Computed values

ZrO2 (Pca2₁) ((101)-oriented film, ε = 0% (biaxial), monodomain, x1 along the long cell axis, x3 along P referenced to fluorite) was studied in r2SCAN+rVV10, where its clamped-ion piezoelectric constant e33 equals 0.66 C/m², its internal-strain part of the piezoelectric constant e33 equals -2.33 C/m² and its clamped-ion elastic constant C33 equals 423 GPa.
Within harmonic transition-state theory on r2SCAN+rVV10//rev-vdW-DF2, ZnF2* dissociation to ZnF* + F* at the (111) surface of iridium (remark: the same calculation in rev-vdW-DF2 missed its lab check on barriers) is found to have a log10 of the forward rate constant in s⁻¹ (200 °C) of 9.9, a log10 of the forward rate constant in s⁻¹ (300 °C) of 10.3, a log10 of the forward rate constant in s⁻¹ (400 °C) of 10.6, a log10 of the backward rate constant in s⁻¹ (300 °C, per site at unit coverages) of 11.1 and a log10 of the reaction probability per collision from the gas (300 °C) of 0.0.
Within LAK with a full core hole on r2SCAN geometries, an O atom (neighbours Ga at 1.84 Å (which has 4 O), Ga at 1.87 Å (4 O), Ga at 2.01 Å (5 O)) in amorphous Ga2O3 (defect-free, quenched sample 4, 1 eV broadening, energy scale calibrated to ZnO's measured peak) (remark: such values missed their lab check; a learned potential made the glass) is found to have an onset of the O K-edge absorption (where the cross-section reaches 0.25 Mb) of 532.65 eV, a centroid of the O K-edge absorption (over 528 to 548 eV) of 539.20 eV, a peak energy of the O K-edge absorption (1st of 3 peaks) of 534.2 eV, a peak energy of the O K-edge absorption (2nd of 3 peaks) of 539.1 eV and a peak energy of the O K-edge absorption (3rd of 3 peaks) of 546.0 eV.
The reaction Hf(hfac)3* + Hhfac(g) → Hf(hfac)4* + H* (on O) at a top Hf atom (originally bonded to 6 O) on pristine monoclinic HfO2(-111) (surface unit cell of 1.31 nm²) was studied in ωB97M-V//r2SCAN+rVV10 (remark: not checked against measurements; a state may be metastable; crowded by its periodic images), where its reaction energy of the ligand's uptake equals -1.23 eV.
Within r2SCAN-D4//ωB97X-D3(BJ), gaseous Mn(MeCp)(CO)3 (name: tricarbonyl(methylcyclopentadienyl)manganese) (remark: not checked against measurements; the double hybrid and the other functionals disagree; a structure keeps a stray imaginary mode; the ion is at best metastable; a dipole-bound anion wouldn't show in this basis) is found to have an adiabatic electron affinity of 0.20 eV.
the gas-phase dissociative ionization e⁻ + (CF3)2CHOH → CF3CH(O)CF3⁺ (rearranged) + H + 2 e⁻ (parent molecule: hexafluoroisopropanol) was studied in B2GP-PLYP-D3(BJ)//ωB97X-D3(BJ) (remark: this method's mean absolute error is over its lab check's limit), where its thermochemical threshold energy at 0 K equals 12.74 eV.
the gas-phase dissociation AsH2(OSiMe3) → AsH2 + OSiMe3 was studied in r2SCAN-D4//ωB97X-D3(BJ) (remark: not checked against measurements), where its bond dissociation energy at 0 K equals 3.20 eV.
the appearance of F⁺ from gaseous RuOF4 under electron impact (co-products: RuOF3 + 2 e⁻) was studied in r2SCAN-D4//ωB97X-D3(BJ) (remark: not checked against measurements), where its thermochemical threshold energy at 0 K equals 20.83 eV.
A Zn atom (bonded to 5 O; 2.67 Å from the defect) at an O vacancy holding two H (charge +2; as one H on metal and a hydroxyl; the missing O was bonded to 2 Ga and 1 Zn; nearest metals Ga at 1.8 Å, Zn at 1.9 Å, Ga at 2.0 Å, Ga at 3.2 Å and Ga at 3.4 Å) in amorphous In-Ga-Zn-O (In:Ga:Zn = 1:1:4) was studied in r2SCAN (remark: such values missed their lab check; a learned potential made the glass), where its quadrupole coupling C_Q of ⁶⁷Zn equals 8.9 MHz and its field-gradient asymmetry η equals 0.69.
Within scalar-relativistic r2SCAN, the Sn–Bi pair (neutral atoms, isolated) (lowest electronic state identified) is found to have an energy of the next electron configuration found above the lowest (0.4 Å apart) of 0.69 eV, an energy of the next electron configuration found above the lowest (0.45 Å apart) of 0.73 eV, an energy of the next electron configuration found above the lowest (0.5 Å apart) of 0.24 eV, an energy of the next electron configuration found above the lowest (0.6 Å apart) of 0.02 eV, an energy of the next electron configuration found above the lowest (0.7 Å apart) of 0.44 eV and an energy of the next electron configuration found above the lowest (0.8 Å apart) of 0.17 eV.
Within r2SCAN on PBEsol geometries, Ta-site W impurity at the screw dislocation (b = 1/2⟨111⟩) in tantalum (Im-3m) (1/2⟨111⟩ dislocation, line along ⟨111⟩, one defect every 8.5 Å along the dislocation) (remark: this method missed its lab check; only the best place tried, as it's hardly bound or is repelled) is found to have a binding energy to the dislocation (positive if they attract) of -0.01 eV.
A Ga atom (bonded to 4 O; 2.39 Å from the defect) at interstitial H (charge -1; as a hydroxyl; nearest metals Ga at 2.4 Å, Zn at 2.5 Å, Zn at 2.5 Å, Ga at 2.8 Å and In at 3.0 Å) in amorphous In-Ga-Zn-O (In:Ga:Zn = 1:4:1) was studied in r2SCAN (remark: not checked against measurements; a learned potential made the glass; it may ionize in a larger cell; metals trap two of the electrons, and in HSE06 such forms are almost never as stable as charge +1; without the cell's charged background, about 0.2 eV higher per unit of positive charge; with the core hole its sign may differ), where its initial-state Ga 1s binding-energy shift (relative to its element's mean in the defect-free film) equals -0.16 eV and its initial-state Ga 1s binding-energy shift (relative to the same atom without the defect) equals 0.19 eV.
aqueous [Zr(NCS)(OH)3(H2O)2] (distorted octahedral, singlet, ligand bound by 1 N; ligand, in any protonation state: thiocyanate) was studied in ωB97M-V/SMD//B3LYP-D4 with no outer waters, where its Wiberg bond order from Zr to the ligand's N equals 0.47, its lowest Wiberg bond order from Zr to hydroxide equals 0.84, its highest Wiberg bond order from Zr to hydroxide equals 0.90 and its Wiberg bond order from Zr to water equals 0.28.
Within transition-state theory on HSE06-D3(BJ)//r2SCAN+rVV10, the etch step CH3Cl(g) → CH3 (on 1 O) + Cl (on 1 Ti) (CH3Cl breaking its C-Cl bond) on (110) face of rutile TiO2 without adsorbates (surface unit cell of 1.15 nm²) (remark: not checked against measurements; sensitive to the slab's thickness) is found to have a log10 of the rate of crossing the barrier in s⁻¹ (from the gas at 1 Torr, per free site, 250 °C) of -9.9, a log10 of the rate of crossing the barrier in s⁻¹ (from the gas at 1 Torr, per free site, 600 °C) of -5.1, a log10 of the rate constant of crossing the barrier in s⁻¹ (from the adsorbed state, 25 °C) of -19.6, a log10 of the rate constant of crossing the barrier in s⁻¹ (from the adsorbed state, 250 °C) of -6.1 and a log10 of the rate constant of crossing the barrier in s⁻¹ (from the adsorbed state, 600 °C) of 1.1.
Within r2SCAN+rVV10, MeOH adsorbed on TiN(111), with a full layer of NH in the places of the next N (adsorbed as the whole molecule, 1.08 per square nanometre) (remark: an idealized termination) is found to have a deformation energy of the surface of 0.05 eV, a deformation energy of the adsorbate of 0.00 eV, an interaction energy of the deformed adsorbate and surface of -0.49 eV, a nonlocal dispersion term of the adsorption energy of -0.17 eV, a zero-point energy change on adsorption of 0.04 eV and a highest harmonic wavenumber of the adsorbate of 3631 cm-1.
An In atom (bonded to 5 O; 3.59 Å from the defect) at interstitial H (charge -1; as a hydroxyl; nearest metals Zn at 2.4 Å, Zn at 2.5 Å, Zn at 2.7 Å, In at 3.2 Å and Ga at 3.3 Å) in InGaZnO4 in a low-density amorphous state at 5.53 g/cm³ was studied in r2SCAN (remark: such values missed their lab check, which had only other elements; a learned potential made the glass; it may ionize in a larger cell; metals trap two of the electrons, and in HSE06 such forms are almost never as stable as charge +1; includes a lasting rearrangement of the glass), where its quadrupole coupling C_Q of ¹¹⁵In equals 198 MHz and its field-gradient asymmetry η equals 0.25.
Within rev-vdW-DF2, a single Pt atom adsorbed on clean InP(110) (remark: the same calculation in r2SCAN+rVV10 missed its lab check on metal adatoms; the adatom is metastable, as it's lower once it enters or rearranges the surface) is found to have an adsorption energy from the free atom (negative if bound) of -5.035 eV.
An O atom (bonded to 2 In and 1 Ga; 3.90 Å from the defect) at interstitial H (charge +1; as a hydroxyl; nearest metals Ga at 2.4 Å, In at 2.6 Å, Zn at 2.6 Å, Ga at 2.8 Å and In at 3.1 Å) in amorphous In-Ga-Zn-O (In:Ga:Zn = 3:2:1) was studied in r2SCAN (remark: such values missed their lab check; a learned potential made the glass), where its quadrupole coupling C_Q of ¹⁷O equals 4.75 MHz and its field-gradient asymmetry η equals 0.23.
Within r2SCAN+rVV10, one Ni atom on free-standing graphene with a single C vacancy under 2% biaxial tensile strain (transition-state structure for through-plane migration across the sheet) is found to have a distance from the sheet's mid-plane of 0.00 Å, a Bader charge of Ni of 0.55 e, a Hirshfeld moment of Ni of 0.00 μB, a net spin moment of 0 μB, a shortest Ni-C distance of 1.72 Å and a deformation energy of the sheet of 0.85 eV.
Within transition-state theory on optB88-vdW//r2SCAN+rVV10, the reaction Ru(tmm)(CO)3 → Ru(tmm)(CO)2* + CO (Ru(tmm)(CO)3 = tricarbonyl(trimethylenemethane)ruthenium) at a full inhibitor layer of methanesulfonic acid (bound by MeSO3H + NH2* → CH3SO3* + NH3; 3.4 per nm²) on amorphous Si3N4 with surface densities of 4.3 NH2 and 4.3 NH per nm² (lateral cell area 1.16 nm², under 10 Pa of gas) (remark: not checked against measurements; from a constrained structure, not a true saddle; its edge-sharing tetrahedra may be unusually reactive; one patch of a glass that a learned potential made; the slab has a lower form; with estimated vibrations) is found to have a log10 of the rate constant of the reaction from the adsorbed state in s⁻¹ (250 °C) of -24.7.
The band of the O-H stretch of OH bonded to Hf (one mode per cell) at the reacting site before the step O-H* + HfBr4 → O-HfBr3* + HBr on hydroxylated monoclinic HfO2(-111) with terminal and bridging OH densities of 2.3 and 2.3 nm⁻² respectively (1.3 nm² supercell) was studied in rev-vdW-DF2 (remark: such values missed their lab check in r2SCAN+rVV10), where its harmonic wavenumber equals 3684 cm-1.
Within r2SCAN+rVV10 with HSE06 band edges, a Mg interstitial defect in 2H-molybdenum diselenide (P63/mmc) (remark: a further charge may be stable; a lower state may be missing) is found to have a highest stable charge of 2 e and a lowest stable charge of 0.00 e.
aluminum (301) (Fm-3m) (unreconstructed (100) vicinal) was studied in LDA on rescaled PBEsol geometries (remark: not checked against measurements), where its work function equals 4.36 eV. When Al (Fm-3m) is measured, the work function is 4.1 eV (gate electrode metal).
Within r2SCAN + SOC + Boltzmann transport with a constant relaxation time, CsCl-type LuPd (Pm-3m) (r2SCAN structure) (remark: the same calculation in r2SCAN missed its lab check on Hall coefficients for a constant mean free path) is found to have an ordinary weak-field Hall coefficient at 295 K (negative if electron-like) of -0.666 ×10⁻¹⁰ m³/C.
the AlH(CH3)F* fragmentation step giving AlHF* + CH3* on an IrAl(110) slab with an Al/Ir mixed termination was studied in optB88-vdW//rev-vdW-DF2 (remark: the same calculation in rev-vdW-DF2 missed its lab check), where its energy of the transition state relative to the gas-phase reactant equals -2.07 eV.
the gas-phase dissociation Ru(EtCp)(dmpd)⁻ (rearranged) → Ru(EtCp)⁻ + dmpd (dmpd: 2,4-dimethylpentadienyl) was studied in ωB97M-V//ωB97X-D3(BJ) (remark: not checked against measurements; a ground state's spin is unsure; the ion is at best metastable), where its dissociation energy at 0 K equals 4.25 eV.
Within ωB97M-V/C-PCM//B3LYP-D4, the aqueous reaction HF + H4F2O3Si3 (SMILES F[Si]1(F)O[SiH2]O[SiH2]O1) → SiF3(OSiH2OSiH2OH) (1 M undissociated species in pure water, implicit solvent only) (remark: checked against only a few measurements) is found to have a Gibbs energy of reaction at 25 °C of -7.5 kJ/mol.
Within ωB97X-D3(BJ), gaseous TaCl5(PH3) (name: pentachloro(phosphine)tantalum) is found to have a shortest Ta-Cl distance (center to ligand) of 2.272 Å, a longest Ta-Cl distance (center to ligand) of 2.336 Å, a Ta-P distance of 2.662 Å, a smallest Cl-Ta-Cl angle of 88 degrees, a largest Cl-Ta-Cl angle of 162 degrees and a smallest Cl-Ta-P angle of 78 degrees.
Within LC-ωPBE-D3(BJ)/SMD//B3LYP-D4, the Ga(OH)2(H2O)-SbH2 + H2O2 reaction in water (Ga–Sb bond oxidation, cluster model of GaSb) (explicit solvation by 3 extra H2O, etchant conc. 1 M, nonconcerted oxidation, alternate mechanism to the lowest found) (remark: this method missed its lab check; a closed shell was kept, though an open one is lower; the metal has fewer neighbors than in many solids, so may react far more easily than its film; the metal may hold too few waters; ωB97M-V's barriers on metals are below measured ones) is found to have a Gibbs energy barrier at 25 °C (largest rise from the reactants or any minimum reached first) of 142.7 kJ/mol.
Within r2SCAN + SOC + Boltzmann transport with a constant mean free path, TaRu (P4/mmm) (r2SCAN structure) (remark: the same calculation in r2SCAN missed its lab check; the lattice has imaginary phonons at 295 K in one or more functionals; the mean Hall coefficient's sign depends on the scattering that is assumed) is found to have an ordinary weak-field Hall coefficient at 295 K (negative if electron-like) (field along a) of -0.469 ×10⁻¹⁰ m³/C, an ordinary weak-field Hall coefficient at 295 K (negative if electron-like) (field along c) of -1.04 ×10⁻¹⁰ m³/C and an ordinary weak-field Hall coefficient at 295 K (negative if electron-like) (averaged over directions) of -0.661 ×10⁻¹⁰ m³/C.
Within PBEsol + Boltzmann transport with a constant mean free path, C49-titanium disilicide (structure optimized with r2SCAN, axes chosen so that b > c > a) (remark: not checked against measurements) is found to have a transverse orbital magnetoresistance Δρ/ρ (averaged over three axes, with field times mean free path at 100 T nm) of 2.5 %, a transverse orbital magnetoresistance Δρ/ρ (averaged over three axes, with field times mean free path at 1000 T nm) of 58 %, a longitudinal orbital magnetoresistance Δρ/ρ (averaged over three axes, with field times mean free path at 100 T nm) of 1.6 % and a longitudinal orbital magnetoresistance Δρ/ρ (averaged over three axes, with field times mean free path at 1000 T nm) of 30 %.
the F-decorated •Si≡Si_3 center in the near-interface region of a HfO2/Si(001) stack (0.7 Å above the lower Si(001)/HfO2 interface, in the Si, interface 2) was studied in HSE06 (remark: one site in one model; the site was built around H, so may be tight; a lower structure may be missing; the passivant also bonds to other atoms; not checked against measurements), where its binding energy (positive if bound) relative to interstitial F 7.9 Å into the Si (Fermi level at the VBM of Si) equals 2.80 eV, its binding energy (positive if bound) relative to interstitial F 7.9 Å into the Si (Fermi level at mid-gap of Si) equals 2.85 eV and its binding energy (positive if bound) relative to interstitial F 7.9 Å into the Si (Fermi level at the CBM of Si) equals 2.35 eV.